Zr₄Al₂CN (P3̄1m, no. 162) was studied in WC (remark: doubtful: it includes the strain energy of another functional's geometry), where its E − E(P3̄m1 ordering) equals -17.71 meV atom⁻¹.